Relaxed structures from a DFT study of N on C's site next to Sn on C's site in C (Fd-3m)

They can include metastable forms and reference structures, such as a clean host or a free molecule. Learned potentials proposed many of the starting structures, and made any amorphous part.

A periodic cell (C254NSn, charge +1), relaxed in DD-r2SCAN (17.3% exact exchange):
256
Lattice="-7.0913 7.0913 7.0913 7.0913 -7.0913 7.0913 7.0913 7.0913 -7.0913" pbc="T T T"
C 6.199 6.203 -6.2
C 7.084 5.322 -5.318
C 5.316 7.091 -5.315
C 6.2 4.433 -4.432
C 4.431 6.206 -4.43
C 3.548 3.547 -3.545
C 7.084 3.547 -3.547
C 5.317 5.319 -3.547
C 3.55 7.098 -3.545
C 2.667 2.664 -2.657
C 4.433 4.433 -2.66
C 7.97 4.435 -2.664
C 2.672 6.22 -2.66
C 6.203 6.205 -2.663
C 4.433 7.981 -2.663
C 3.548 1.774 -1.773
C 7.085 1.772 -1.773
C 5.318 3.54 -1.78
C 8.858 3.549 -1.775
C 1.793 3.557 -1.764
C 3.55 5.324 -1.774
C 7.089 5.315 -1.78
C 1.775 7.098 -1.774
C 5.318 7.091 -1.778
C 3.543 8.866 -1.779
C 10.571 1.746 -1.709
C 2.663 0.891 -0.885
C 6.2 0.887 -0.887
C 4.433 2.659 -0.887
C 7.971 2.655 -0.885
C 2.669 4.439 -0.881
C 6.203 4.419 -0.901
C 0.891 6.218 -0.881
C 4.435 6.204 -0.892
C 2.655 7.982 -0.893
C 9.699 0.884 -0.838
C 0.928 2.665 -0.843
C -0.002 0.001 0.004
C 3.545 0.006 -0.004
C 7.083 0.001 0.004
C 10.624 -0.009 0.021
C 1.793 1.778 0.022
C 5.317 1.773 -0.001
C 8.837 1.769 0.025
C 3.55 3.545 0.003
C 7.089 3.54 -0.006
C 0.008 3.557 0.021
C 1.775 5.324 0.004
C 5.321 5.294 -0.026
C -0.002 7.098 0.004
C 3.541 7.093 -0.005
C 1.75 8.867 -0.021
C 6.207 6.157 0.836
C 2.616 9.758 0.844
C 2.651 -0.875 0.88
C 6.199 -0.88 0.884
C 9.742 -0.892 0.897
C 0.887 0.891 0.891
C 4.431 0.89 0.886
C 7.962 0.887 0.9
C 11.518 0.884 0.895
C -0.885 2.664 0.895
C 2.67 2.66 0.898
C 6.203 2.657 0.885
C 9.745 2.656 0.893
C 0.891 4.439 0.897
C 4.434 4.426 0.882
C 7.982 4.421 0.879
C -0.888 6.22 0.9
C 2.66 6.208 0.888
C 0.879 7.982 0.884
C 4.44 7.98 0.87
C 0.874 11.53 0.88
C 5.344 7.027 1.708
C 3.484 8.888 1.712
C 3.535 -1.751 1.764
C 7.088 -1.768 1.769
C 10.636 -1.776 1.778
C 1.768 0.006 1.773
C 5.316 0.006 1.772
C 8.857 0.001 1.778
C -0.001 1.774 1.776
C 3.549 1.775 1.778
C 7.083 1.772 1.778
C 10.634 1.772 1.777
C -1.773 3.547 1.777
C 1.775 3.545 1.778
C 5.318 3.542 1.771
C 8.866 3.54 1.773
C -0.002 5.324 1.778
C 3.543 5.312 1.772
C 7.099 5.298 1.761
C -1.773 7.098 1.778
C 1.767 7.093 1.769
C -0.007 8.866 1.772
C -1.776 10.632 1.778
C 1.75 10.646 1.764
C 9.756 -2.655 2.662
C 2.616 -2.617 2.652
C 6.201 -2.643 2.668
C 0.874 -0.875 2.658
C 4.428 -0.875 2.656
C 7.978 -0.881 2.664
C -0.89 0.889 2.66
C 2.658 0.89 2.659
C 6.201 0.89 2.661
C 9.748 0.888 2.661
C -2.659 2.658 2.661
C 0.884 2.659 2.661
C 4.433 2.658 2.661
C 7.976 2.657 2.66
C -0.889 4.433 2.662
C 2.654 4.426 2.662
C 6.206 4.423 2.655
C -2.659 6.206 2.66
C 0.879 6.204 2.664
C 4.43 6.186 2.659
C -0.891 7.981 2.661
C 2.642 7.98 2.668
C -2.659 9.749 2.661
C 0.874 9.754 2.656
C 3.484 -3.485 3.522
C 1.75 -1.752 3.543
C 5.318 -1.757 3.546
C 8.888 -1.747 3.549
C -0.006 0.005 3.544
C 3.543 0.006 3.544
C 7.09 0.005 3.546
C -1.774 1.773 3.545
C 1.771 1.773 3.545
C 5.317 1.774 3.545
C 8.862 1.774 3.545
C -3.542 3.541 3.544
C -0.008 3.54 3.546
C 3.543 3.542 3.546
C 7.09 3.542 3.544
C -1.775 5.319 3.545
C 1.746 5.294 3.549
C 5.316 5.306 3.544
C -3.543 7.091 3.544
C -0.007 7.091 3.546
C -1.775 8.864 3.545
C 1.756 8.864 3.546
C 7.154 -3.481 3.572
C 3.479 7.027 3.572
C 4.44 -2.643 4.43
C 8.025 -2.609 4.435
C 2.655 -0.88 4.427
C 6.208 -0.875 4.436
C 0.885 0.887 4.428
C 4.433 0.89 4.429
C 7.976 0.89 4.431
C -0.891 2.657 4.429
C 2.657 2.657 4.431
C 6.202 2.658 4.43
C 9.749 2.659 4.429
C -2.661 4.433 4.429
C 0.87 4.419 4.431
C 4.426 4.423 4.435
C 7.978 4.428 4.428
C -4.429 6.203 4.428
C -0.891 6.205 4.431
C 2.608 6.157 4.435
C 6.2 6.19 4.428
C -2.659 7.98 4.43
C 0.874 7.973 4.436
C -0.891 9.748 4.429
C 2.642 9.741 4.43
C 6.394 -4.222 4.622
C 4.221 7.788 4.622
C 3.541 -1.768 5.316
C 7.101 -1.749 5.329
C 1.775 0.001 5.311
C 5.318 0.005 5.318
C -0.001 1.772 5.313
C 3.55 1.772 5.311
C 7.085 1.775 5.313
C -1.776 3.547 5.313
C 1.766 3.54 5.317
C 5.316 3.542 5.318
C 8.859 3.546 5.312
C -3.547 5.322 5.312
C -0.008 5.315 5.317
C 3.533 5.298 5.328
C 7.089 5.315 5.317
C -5.316 7.092 5.317
C -1.776 7.096 5.313
C 1.748 7.08 5.329
C 7.147 -5.289 5.375
C 5.344 -3.481 5.382
C 5.288 7.035 5.375
C 6.2 -6.201 6.22
C 4.43 -4.432 6.223
C 2.66 -2.661 6.202
C 0.891 -0.892 6.191
C 4.435 -0.881 6.206
C -0.883 0.882 6.193
C 2.672 0.887 6.19
C 6.203 0.89 6.205
C -2.664 2.663 6.193
C 0.887 2.655 6.199
C 4.431 2.657 6.204
C 7.965 2.661 6.193
C -4.44 4.439 6.193
C -0.892 4.435 6.198
C 2.651 4.421 6.21
C 6.199 4.428 6.207
C -2.662 6.216 6.193
C 0.872 6.199 6.211
C 4.425 6.162 6.248
C 6.207 -2.609 6.253
C 5.316 -5.317 7.104
C 3.543 -3.544 7.097
C 1.775 -1.777 7.086
C 5.321 -1.747 7.116
C 0.01 -0.011 7.068
C 3.55 0.001 7.086
C -1.774 1.773 7.075
C 1.796 1.769 7.065
C 5.317 1.774 7.09
C -0.003 3.549 7.087
C 3.545 3.541 7.094
C 7.084 3.546 7.087
C -3.556 3.555 7.069
C -5.325 5.324 7.086
C -1.777 5.34 7.07
C 1.766 5.315 7.095
C 5.312 5.297 7.113
C 0.933 0.884 7.928
C -2.668 4.474 7.935
C 4.434 -2.655 7.984
C 2.669 -0.892 7.971
C 4.433 0.888 7.977
C -0.89 2.65 7.962
C 2.664 2.656 7.973
C 6.2 2.659 7.977
C 0.882 4.43 7.98
C 4.431 4.421 7.989
C 0.063 1.746 8.799
C -1.798 3.607 8.803
C 3.55 -1.776 8.865
C 1.793 -0.009 8.852
C 3.548 1.772 8.862
C 1.778 3.547 8.863
C -0.698 0.696 9.541
N -2.855 2.853 9.556
C 0.928 -0.93 9.745
C 2.667 0.884 9.746
C 0.904 2.66 9.75
C 2.67 -2.671 9.75
C 1.793 -1.794 10.632
C 0.055 -0.056 10.608
C 1.784 1.774 10.636
Sn -1.759 1.758 10.652
C 0.901 0.89 11.52
C 0.881 -0.883 13.292

A periodic cell (C254NSn, net moment 1 μB), relaxed in DD-r2SCAN (17.3% exact exchange):
256
Lattice="-7.0913 7.0913 7.0913 7.0913 -7.0913 7.0913 7.0913 7.0913 -7.0913" pbc="T T T"
C 6.202 6.202 -6.201
C 7.089 5.321 -5.317
C 5.317 7.091 -5.316
C 6.205 4.432 -4.433
C 4.433 6.206 -4.431
C 6.199 7.982 -4.431
C 4.431 9.749 -4.43
C 5.319 5.318 -3.548
C 3.551 7.098 -3.545
C 5.315 8.865 -3.544
C 2.663 2.662 -2.66
C 4.433 4.427 -2.667
C 7.973 4.439 -2.666
C 2.671 6.215 -2.663
C 6.203 6.206 -2.663
C 4.433 7.98 -2.66
C 2.66 9.751 -2.658
C 3.546 1.775 -1.776
C 5.32 3.537 -1.784
C 1.787 3.554 -1.768
C 8.868 3.553 -1.782
C 3.55 5.311 -1.784
C 7.09 5.315 -1.78
C 1.775 7.096 -1.776
C 5.316 7.088 -1.778
C 3.544 8.864 -1.773
C 1.772 10.636 -1.772
C 10.577 1.749 -1.719
C 2.66 0.893 -0.888
C 6.204 0.891 -0.89
C 13.288 0.89 -0.88
C 0.917 2.662 -0.854
C 4.433 2.658 -0.891
C 7.977 2.658 -0.891
C 2.665 4.431 -0.887
C 6.205 4.415 -0.904
C 0.889 6.214 -0.882
C 4.432 6.182 -0.908
C 2.657 7.973 -0.895
C 6.202 7.974 -0.889
C 4.428 9.751 -0.885
C 9.704 0.887 -0.845
C 3.543 0.013 -0.007
C 7.087 0.009 0.001
C 10.627 -0.007 0.017
C 14.178 0.002 0
C 1.787 1.778 0.015
C 5.318 1.776 -0.004
C 8.842 1.772 0.02
C 12.406 1.774 0.007
C 3.548 3.541 -0.001
C 7.093 3.54 -0.009
C 0.003 3.554 0.016
C 1.771 5.312 -0.001
C 5.322 5.285 -0.031
C -0.005 7.096 0.004
C 3.544 7.055 -0.031
C 7.098 7.079 -0.021
C 1.753 8.864 -0.018
C 5.305 8.86 0.002
C 0 10.636 0
C 6.208 6.146 0.836
C 2.651 -0.865 0.88
C 6.205 -0.866 0.883
C 9.746 -0.888 0.896
C 0.883 0.893 0.888
C 4.431 0.895 0.884
C 7.967 0.893 0.897
C 11.519 0.885 0.892
C -0.889 2.662 0.892
C 2.665 2.658 0.894
C 6.205 2.658 0.883
C 9.748 2.658 0.891
C 0.884 4.431 0.894
C 4.433 4.419 0.879
C 7.984 4.42 0.88
C -0.891 6.215 0.9
C 2.653 6.186 0.881
C 4.422 7.926 0.852
C 0.876 7.973 0.885
C 2.646 9.722 0.875
C -0.887 9.751 0.889
C 0.888 11.523 0.887
C 3.406 8.677 1.635
C 5.344 7.007 1.7
C 10.637 -1.774 1.777
C 3.534 -1.731 1.763
C 7.108 -1.739 1.775
C 1.765 0.013 1.772
C 5.318 0.016 1.772
C 8.866 0.011 1.778
C -0.005 1.775 1.775
C 3.547 1.777 1.776
C 7.087 1.776 1.778
C 10.637 1.774 1.776
C -1.778 3.545 1.776
C 1.77 3.541 1.776
C 5.319 3.54 1.77
C 8.868 3.541 1.773
C -0.013 5.311 1.778
C 3.54 5.301 1.769
C 7.101 5.294 1.76
C -1.774 7.098 1.78
C 1.74 7.055 1.773
C -0.002 8.864 1.773
C -1.773 10.633 1.778
C 1.775 10.637 1.778
C 6.382 7.785 2.453
C 9.755 -2.655 2.661
C 2.615 -2.588 2.663
C 6.235 -2.592 2.664
C 0.871 -0.866 2.66
C 4.43 -0.859 2.659
C 7.99 -0.864 2.662
C 2.655 0.895 2.66
C 6.204 0.897 2.662
C 9.753 0.892 2.661
C 0.88 2.658 2.661
C 4.432 2.658 2.661
C 7.979 2.66 2.661
C -0.896 4.427 2.662
C 2.651 4.419 2.662
C 6.208 4.421 2.656
C -2.66 6.206 2.661
C 0.863 6.182 2.661
C 4.428 6.173 2.657
C 8.015 6.164 2.656
C 2.624 7.926 2.65
C -0.889 7.98 2.661
C -2.658 9.749 2.66
C 0.886 9.751 2.657
C 3.52 -3.393 3.544
C 1.746 -1.735 3.544
C 8.886 -1.747 3.548
C -0.01 0.01 3.544
C 3.543 0.016 3.547
C 7.096 0.016 3.548
C 1.768 1.776 3.547
C 5.318 1.778 3.547
C 8.866 1.777 3.547
C -3.542 3.542 3.547
C -0.013 3.537 3.549
C 3.541 3.54 3.548
C 7.093 3.542 3.546
C -1.777 5.318 3.547
C 5.316 5.301 3.544
C 7.136 7.039 3.516
C -3.545 7.091 3.545
C -0.006 7.088 3.545
C -1.773 8.865 3.543
C 1.773 8.86 3.534
Sn 5.236 8.872 3.465
C -3.543 10.636 3.542
C 0 10.637 3.543
C 7.144 -3.482 3.568
C 5.328 -1.728 3.557
C 1.74 5.285 3.55
C 3.471 7.007 3.573
C 8.018 -2.615 4.433
C 2.654 -0.866 4.434
C 6.212 -0.86 4.441
C 0.881 0.891 4.432
C 4.433 0.897 4.433
C 7.979 0.894 4.432
C -0.894 2.657 4.433
C 2.655 2.658 4.434
C 6.203 2.66 4.432
C -2.661 4.432 4.434
C 0.867 4.415 4.434
C 4.427 4.421 4.436
C 7.981 4.428 4.432
C 2.607 6.146 4.437
C -4.43 6.202 4.431
C -0.892 6.206 4.432
C 6.198 6.19 4.427
C -2.659 7.982 4.427
C 0.883 7.974 4.431
C -0.886 9.748 4.426
C 2.663 9.756 4.416
C 4.436 -2.592 4.463
C 6.362 -4.253 4.591
C 4.225 7.785 4.611
C 3.546 -1.739 5.337
C 7.099 -1.749 5.328
C 1.773 0.009 5.315
C 5.32 0.016 5.325
C -0.006 1.773 5.32
C 3.549 1.776 5.316
C 7.087 1.777 5.316
C -1.777 3.546 5.32
C 1.762 3.54 5.322
C 5.317 3.542 5.321
C -3.546 5.321 5.318
C -0.009 5.315 5.319
C 3.532 5.294 5.329
C 7.089 5.315 5.318
C -1.776 7.101 5.31
C 1.751 7.079 5.327
C 0 8.864 5.313
C 7.13 -5.29 5.359
C 5.339 -3.482 5.372
C 5.287 7.039 5.364
C 4.431 -4.429 6.218
C 2.663 -2.653 6.204
C 6.205 -2.615 6.247
C 0.89 -0.89 6.194
C 4.433 -0.864 6.219
C 2.669 0.893 6.196
C 6.204 0.894 6.208
C 0.881 2.658 6.206
C 4.432 2.66 6.207
C 7.969 2.658 6.197
C -4.433 4.432 6.208
C -0.894 4.439 6.202
C 2.651 4.42 6.213
C 6.203 4.428 6.209
C -2.66 6.225 6.19
C 0.874 6.202 6.21
C 4.427 6.164 6.243
C 7.974 6.207 6.202
C 3.544 -3.542 7.095
C 1.775 -1.774 7.088
C 5.319 -1.747 7.115
C 3.549 0.011 7.095
C 1.791 1.772 7.071
C 5.319 1.777 7.095
C -3.542 3.546 7.095
C 3.545 3.541 7.097
C -0.011 3.553 7.096
C -5.32 5.323 7.091
C 1.768 5.317 7.095
C 5.314 5.298 7.111
C -1.776 5.356 7.066
C 0.926 0.887 7.933
C -2.657 4.503 7.935
C 4.432 -2.655 7.984
C 2.667 -0.888 7.974
C 4.433 0.892 7.982
C -0.904 2.665 7.983
C 2.662 2.658 7.976
C 0.884 4.438 7.983
C 4.432 4.422 7.989
C 0.052 1.749 8.805
C -1.776 3.698 8.84
C 3.548 -1.774 8.866
C 1.788 -0.007 8.855
C 3.547 1.774 8.865
C 1.775 3.549 8.864
C 2.664 0.885 9.748
N -2.759 3.108 9.652
C 2.669 -2.669 9.752
C 0.898 2.662 9.751
C 1.792 -1.793 10.634
C 1.778 1.774 10.635
C 0.892 0.89 11.517
C 1.772 0.002 12.407

A periodic cell (C254NSn, charge -1), relaxed in DD-r2SCAN (17.3% exact exchange):
256
Lattice="-7.0913 7.0913 7.0913 7.0913 -7.0913 7.0913 7.0913 7.0913 -7.0913" pbc="T T T"
C 6.201 6.197 -6.199
C 7.088 5.32 -5.313
C 5.318 7.093 -5.319
C 6.205 4.431 -4.427
C 4.437 6.211 -4.432
C 6.198 7.979 -4.433
C 7.094 3.546 -3.544
C 3.548 3.551 -3.545
C 5.319 5.32 -3.545
C 3.553 7.101 -3.547
C 7.082 7.099 -3.546
C 5.316 8.864 -3.547
C 2.658 2.664 -2.659
C 4.432 4.432 -2.662
C 7.979 4.437 -2.66
C 2.668 6.223 -2.664
C 6.202 6.206 -2.659
C 4.434 7.981 -2.661
C 2.666 9.747 -2.659
C 3.547 1.774 -1.773
C 5.319 3.537 -1.784
C 8.876 3.544 -1.778
C 3.543 5.32 -1.78
C 7.089 5.317 -1.774
C 5.315 7.091 -1.775
C 3.545 8.865 -1.775
C 1.781 10.624 -1.766
C 2.674 0.888 -0.869
C 6.208 0.893 -0.893
C 4.431 2.655 -0.894
C 7.986 2.659 -0.892
C 2.655 4.432 -0.889
C 6.201 4.413 -0.905
C 0.884 6.22 -0.885
C 4.423 6.199 -0.899
C 7.97 6.209 -0.881
C 2.641 7.98 -0.902
C 6.198 7.98 -0.886
C 0.891 9.745 -0.875
C 0.892 13.282 -0.866
C 3.553 0.012 0.006
C 7.094 0.012 -0.008
C 1.763 1.774 -0.004
C 5.32 1.775 -0.005
C 8.87 1.771 -0.007
C 12.409 1.771 -0.009
C 3.538 3.533 -0.009
C 7.094 3.541 -0.006
C 1.761 5.317 -0.004
C 5.315 5.279 -0.034
C 0 7.101 0.008
C 3.502 7.092 -0.035
C 7.077 7.095 0.005
C 1.776 8.865 0.008
C 0.001 10.618 0.021
C 4.376 7.954 0.841
C 2.657 -0.871 0.887
C 6.209 -0.861 0.875
C 9.754 -0.881 0.887
C 0.876 0.888 0.883
C 4.435 0.894 0.887
C 7.983 0.894 0.88
C 11.524 0.885 0.881
C 2.647 2.653 0.881
C 6.207 2.656 0.881
C 9.755 2.659 0.877
C 0.877 4.43 0.887
C 4.418 4.403 0.873
C 7.976 4.43 0.887
C -0.89 6.22 0.9
C 2.638 6.191 0.88
C 6.174 6.158 0.851
C 0.889 7.979 0.896
C -0.885 9.741 0.902
C 2.667 9.76 0.902
C 0.885 11.521 0.895
C 5.12 6.899 1.6
C 10.647 -1.765 1.777
C 3.538 -1.74 1.766
C 7.102 -1.732 1.761
C 1.764 0.009 1.771
C 5.32 0.017 1.77
C 8.871 0.012 1.769
C -0.01 1.771 1.77
C 3.539 1.773 1.77
C 7.095 1.775 1.768
C 10.641 1.775 1.767
C 1.751 3.527 1.771
C 5.315 3.532 1.767
C 8.87 3.541 1.769
C -0.007 5.32 1.775
C 3.493 5.25 1.764
C 7.083 5.306 1.78
C -1.774 7.099 1.782
C 1.771 7.086 1.778
C 0.002 8.862 1.782
C 3.556 8.871 1.797
C -1.773 10.628 1.786
C 1.769 10.649 1.781
C 6.222 -2.59 2.641
C 4.35 6.104 2.624
C 2.624 -2.604 2.66
C 9.768 -2.634 2.659
C 0.872 -0.871 2.662
C 4.429 -0.861 2.657
C 7.988 -0.861 2.655
C 2.651 0.893 2.658
C 6.207 0.895 2.656
C 9.756 0.893 2.655
C 0.87 2.65 2.656
C -2.656 2.657 2.657
C 4.427 2.653 2.657
C 7.982 2.656 2.656
C -0.892 4.431 2.658
C 2.623 4.392 2.655
C 6.202 4.411 2.661
C -2.66 6.206 2.661
C 0.879 6.197 2.662
C 8.012 6.158 2.689
C -0.886 7.979 2.665
C 2.666 7.963 2.678
C -2.659 9.749 2.666
C 0.89 9.751 2.664
Sn 5.973 7.99 2.89
C 3.49 -3.445 3.536
C 7.146 -3.44 3.547
C 1.751 -1.742 3.545
C 5.318 -1.732 3.545
C 8.886 -1.737 3.545
C 3.539 0.015 3.546
C 7.093 0.017 3.543
C 1.763 1.772 3.546
C 5.318 1.773 3.545
C 8.868 1.775 3.543
C -3.536 3.537 3.544
C -0.014 3.537 3.545
C 3.535 3.529 3.545
C 7.096 3.532 3.549
C -1.774 5.32 3.544
C 1.742 5.284 3.547
C 5.315 5.276 3.549
C 8.897 5.279 3.548
C -3.545 7.091 3.549
C 0 7.093 3.545
C -1.772 8.864 3.547
C 1.781 8.862 3.546
C 3.502 7.003 3.566
C 7.264 6.899 3.743
C 6.209 -4.203 4.445
C 4.417 -2.596 4.446
C 8.011 -2.603 4.431
C 2.647 -0.865 4.436
C 6.206 -0.861 4.434
C 0.877 0.891 4.434
C 4.431 0.894 4.432
C 7.976 0.894 4.428
C -0.894 2.658 4.431
C 2.652 2.653 4.432
C 6.206 2.653 4.436
C -2.657 4.432 4.431
C 0.867 4.418 4.428
C 4.425 4.408 4.438
C 7.99 4.403 4.445
C 2.618 6.15 4.428
C -4.42 6.199 4.44
C -0.887 6.211 4.426
C -2.659 7.981 4.43
C 0.89 7.977 4.431
C -0.885 9.748 4.428
C 2.68 9.751 4.412
C 6.239 6.104 4.513
C 4.362 7.746 4.501
C 8.862 -3.534 5.313
C 3.536 -1.739 5.327
C 7.097 -1.74 5.325
C 1.764 0.01 5.322
C 5.317 0.015 5.324
C 8.857 0.012 5.31
C -0.007 1.776 5.319
C 3.546 1.772 5.318
C 7.093 1.773 5.324
C 1.765 3.54 5.317
C 5.318 3.529 5.329
C -1.774 3.551 5.315
C -3.539 5.32 5.32
C -0.005 5.327 5.307
C 3.535 5.289 5.328
C -1.772 7.101 5.311
C 1.77 7.081 5.314
C 3.584 8.821 5.279
C 0.005 8.866 5.314
C 5.328 -3.446 5.373
C 7.099 5.25 5.371
C 5.297 7.003 5.361
C -5.284 7.092 5.361
C 4.451 -4.431 6.183
C 7.961 -4.423 6.196
C 2.66 -2.653 6.203
C 6.204 -2.604 6.239
C 4.427 -0.865 6.216
C 2.662 0.894 6.201
C 6.205 0.893 6.212
C -2.661 2.664 6.205
C 0.883 2.665 6.199
C 4.431 2.653 6.211
C -4.43 4.432 6.208
C 2.654 4.42 6.209
C 6.208 4.392 6.24
C -0.887 4.457 6.186
C 4.435 6.15 6.245
C -2.656 6.223 6.195
C 0.885 6.21 6.2
C 2.667 7.975 6.196
C 6.186 7.963 6.197
C 3.55 -3.547 7.079
C 7.082 -3.534 7.094
C 1.768 -1.769 7.095
C 5.318 -1.742 7.112
C 3.541 0.01 7.099
C -1.777 1.776 7.087
C 1.786 1.774 7.077
C 5.318 1.772 7.1
C 3.547 3.54 7.098
C -3.541 3.557 7.092
C -0.005 3.583 7.062
C -5.316 5.317 7.102
C 1.775 5.326 7.088
C 5.316 5.284 7.121
C -1.773 5.354 7.068
C 3.55 7.081 7.093
C 7.085 7.086 7.092
C -0.876 2.716 7.944
C -2.659 4.488 7.943
C 6.199 -4.432 7.973
C 4.432 -2.654 7.976
C 2.653 -0.882 7.984
C 0.897 0.913 7.966
C 4.429 0.891 7.986
C 2.664 2.665 7.98
C 4.435 4.418 7.996
C 0.891 4.455 7.972
C 0.101 1.915 8.762
C -1.775 3.651 8.808
C 5.316 -3.545 8.861
C 3.546 -1.774 8.865
C 1.767 0.004 8.877
C 3.544 1.776 8.87
C 1.801 3.583 8.868
C 0.919 2.716 9.739
C -2.673 2.888 9.745
C 2.677 -2.678 9.753
C 2.657 0.889 9.756
C 1.776 1.776 10.64
N -1.816 2.44 10.679
C 0.931 0.863 11.578
C -0.025 1.78 12.398
